Calculations on the reaction Si-O + CH3OH → Si-OCH3 + H-O of one molecule with one Si-O bond in glassy SiO2 (a single 1.62 Å bond, picked for its low product energy, between the attacked Si (bound to 4 O) and the leaving O (bound to 2 Si, bond angle 143°)) with PBE0-D3(BJ) on r2SCAN+rVV10 geometries (remark: barely checked against measurements; a learned potential made the glass; probably about 0.2 eV too low, to judge by coupled cluster on molecules) yield an ETS (vs. free gas + empty glass) of 0.66 eV and an activation energy relative to the molecule's lowest-energy state next to the bond of 1.05 eV.
With rev-vdW-DF2//r2SCAN+rVV10, we obtain for the reaction [C6H6N]* + WF6 → F* + [C6H6N]WF5 at a full inhibitor layer of aniline (bound by aniline + OH* → C6H6N* + H2O; 4.5 per nm²) on amorphous Al2O3 surface with an OH density of 7.2 nm⁻² (lateral cell area: 1.11 nm²) (remark: not checked against measurements; from a constrained structure, not a true saddle; one patch of a glass that a learned potential made; the slab has a lower form; the top may be a constrained point on the way into the layer) an apparent barrier (transition state vs. separated reactants) of 1.62 eV and an activation energy Ea referenced to the adsorbed state of 1.88 eV.
Calculations on the reaction [CH3S]* + HfCp(NMe2)3 → NMe2* + [CH3S]Hf(C5H5)(NMe2)2 (HfCp(NMe2)3 = (cyclopentadienyl)tris(dimethylamido)hafnium) at a full inhibitor layer of methanethiol (bound by MeSH + OH* → CH3S* + H2O; 3.3 per nm²), less one molecule per cell, on amorphous HfO2 surface with an OH density of 6.7 nm⁻² (lateral cell area: 1.19 nm²) with optB88-vdW//r2SCAN+rVV10 (remark: not checked against measurements; one patch of a glass that a learned potential made) yield an apparent barrier (transition state vs. separated reactants) of -0.26 eV, an activation energy Ea referenced to the adsorbed state of 1.19 eV, a reaction energy to the adsorbed products, relative to the separated reactants of -1.05 eV and an overall energy change of reaction from isolated reactants to isolated products of 0.19 eV.
With r2SCAN+rVV10, we obtain for the reaction [S]* + AlCl3 → Cl* + [S]AlCl2* at a full inhibitor layer of butanethiol (bound by BuSH → C4H9* + S* + ½ H2; 2.7 per nm²) on clean (110) facet of W (lateral cell area: 1.48 nm²) (remark: not checked against measurements; an unconfirmed saddle) an apparent barrier (transition state vs. separated reactants) of -0.21 eV and an activation energy Ea referenced to the adsorbed state of 1.64 eV.
With optB88-vdW//r2SCAN+rVV10, we obtain for the reaction HfCp(NMe2)3 → C11H22HfN3* + H* (by C-H scission; HfCp(NMe2)3 = (cyclopentadienyl)tris(dimethylamido)hafnium) at a full inhibitor layer of bis(dimethylamino)dimethylsilane (bound by SiMe2(NMe2)2 → SiC6H17N2* + ½ H2; 1.9 per nm²), less one molecule per cell, on clean (0001) facet of Ru (lateral cell area: 1.57 nm²) (remark: not checked against measurements) an apparent barrier (transition state vs. separated reactants) of -1.08 eV, an activation energy Ea referenced to the adsorbed state of 0.48 eV, a ΔETS, inhibited minus uninhibited surface, each at its best site of 1.10 eV and a reaction energy to the adsorbed products, relative to the separated reactants of -1.87 eV.
Calculations on the reaction O-H* + HfCl4 → O-HfCl3* + HCl at a full inhibitor layer of (dimethylamino)trimethylsilane (bound by SiMe3(NMe2) + H* → SiC3H9* + C2H7N; 2.8 per nm²), less one molecule per cell, on Cu2O(100) with 5.6×10¹⁴ cm⁻² bridging OH (copper native oxide model) (lateral cell area: 1.43 nm²) with rev-vdW-DF2//r2SCAN+rVV10 (remark: not checked against measurements) yield an apparent barrier (transition state vs. separated reactants) of -0.26 eV, an activation energy Ea referenced to the adsorbed state of 1.07 eV, a ΔETS, inhibited minus uninhibited surface, each at its best site of 0.26 eV, a reaction energy to the adsorbed products, relative to the separated reactants of -0.38 eV and an overall energy change of reaction from isolated reactants to isolated products of -0.29 eV.
Calculations on the reaction N-H* + HfCl4 → N-HfCl3* + HCl at a full inhibitor layer of acetic acid (bound by AcOH + NH2* → C2H3O2* + NH3; 4.3 per nm²), less one molecule per cell, on amorphous Si3N4, surface groups: 4.3 NH2/nm² + 4.3 NH/nm² (lateral cell area: 1.16 nm²) with ωB97M-V//r2SCAN+rVV10 (remark: not checked against measurements; its edge-sharing tetrahedra may be unusually reactive; one patch of a glass that a learned potential made; the slab has a lower form) yield an apparent barrier (transition state vs. separated reactants) of -0.68 eV, an activation energy Ea referenced to the adsorbed state of 1.64 eV, a ΔETS, inhibited minus uninhibited surface, each at its best site of 0.65 eV, a reaction energy to the adsorbed products, relative to the separated reactants of -0.86 eV and an overall energy change of reaction from isolated reactants to isolated products of -0.75 eV.
With r2SCAN+rVV10, we obtain for the reaction MoO2Cl2 → MoO2Cl* + Cl* at a full inhibitor layer of trimethoxy(phenyl)silane (bound by SiPh(OMe)3 → SiC9H13O3* + ½ H2; 1.3 per nm²) on bare Mo(110) (1.54 nm² cell) (remark: not checked against measurements; an unconfirmed saddle) an apparent barrier (transition state vs. separated reactants) of -4.63 eV and an activation energy Ea referenced to the adsorbed state of 0.22 eV.